Simulation summary

When ScTe [#225] is calculated with r2SCAN+rVV10, the shear modulus G is 34 GPa and the Young modulus is 87 GPa.

When ordered CdSiSb0.5As1.5 [#5] is calculated with r2SCAN+rVV10, the shear modulus G is 31 GPa and the Young modulus is 81 GPa.

When CuCoP2O7 [#1] is calculated with r2SCAN+U, the shear modulus G is 38 GPa and the Young modulus is 101 GPa.

When La2Pt4ZnSi3 [#115] is calculated with r2SCAN+rVV10, the shear modulus G is 40 GPa and the Young modulus is 110 GPa.

We ran DFT (r2SCAN) on CeThSi4 [#119] and found that its shear modulus G is 40 GPa and its Young modulus is 105 GPa.

When Pd4Cu5 [Immm] is calculated with DFT (r2SCAN), the shear modulus G is 55 GPa and the Young modulus is 149 GPa.

When Dy4SnTe3 [#139] is calculated with DFT (r2SCAN), the shear modulus G is 37 GPa and the Young modulus is 93 GPa.

We ran DFT (r2SCAN) on CaAg2 [#74] and found that its shear modulus G is 17 GPa and its Young modulus is 47 GPa.